[r2SCAN+U] tetragonal titanium tantalum oxide TiTaO₄ (P4̄2₁m, No. 113): bulk modulus B = 226 GPa
[DFT-HSE06] orthorhombic zirconium tungsten rhenium nitride ZrWRe₂N₆ (Cmcm, No. 63), temperature: 300 (remark: k-mesh untested): lattice thermal conductivity along the most conductive direction at 300 K from the Boltzmann transport equation with HSE06 = 48.54 W/(m K), directionally averaged lattice thermal conductivity κL of the isotopically pure crystal at 300 K from the HSE06 phonon BTE = 37.43 W/(m K), a-axis lattice thermal conductivity at 300 K (BTE, HSE06) = 48.54 W/(m K), HSE06 phonon thermal conductivity in the b direction at 300 K from Boltzmann transport theory = 45.05 W/(m K), phonon thermal conductivity along c at 300 K from Boltzmann transport calculations with the HSE06 hybrid functional = 11.40 W/(m K)
[DFT-r2SCAN] PbSn2O6 (Pbcn): formation energy from the elements = -1.55 eV atom⁻¹
[r2SCAN+rVV10, from the Fermi surface] orthorhombic Sn₂SbAs₃ (Imm2, No. 44): average plasma frequency ωp = 6.99 eV